Simulation summary

| formula | space group | method | remark | net spin moment [μ_B/atom] |
|---|---|---|---|---|
| Ge3Si | P-4m2 | r2SCAN+rVV10 | - | 0.00 |
| alpha-SrSiO3 | C2/c | HSE06 | - | 0.00 |
| Bi4SeS5 | P21/m | r2SCAN+rVV10 | - | 0.00 |
| Na4AlHfSi2O12P | Cc | r2SCAN | - | 0.00 |
| MgTa3Os4 | I4/mmm | r2SCAN | - | 0.00 |
| NaCl-type tin telluride | - | r2SCAN+rVV10 | - | 0.00 |
| HfTe4 | P4/mcc | r2SCAN | - | 0.00 |
| VW intermetallic | Cmmm | r2SCAN | - | 0.00 |
| titanium niobium nitride Ti15NbN8 | Imm2 | r2SCAN | - | 0.00 |
| manganese rhodium telluride Mn2RhTe6 | P2_1/c | r2SCAN | - | 0.00 |
| silver indium tungstate | P2/c | r2SCAN | - | 0.00 |
| LaAl5 intermetallic | Cmcm | r2SCAN | - | 0.00 |
| CeSn3 | Pm-3m | r2SCAN+rVV10 | - | 0.00 |
| HfZn12Ge5O24 | P1 | r2SCANh | - | 0.00 |
| Fe7Ti3O15 | Cc | r2SCAN | - | 0.00 |
| thulium antimonide Tm3Sb | P4_2/n | r2SCAN | 4f moments left out; the magnetic order is undecided | 0.17 |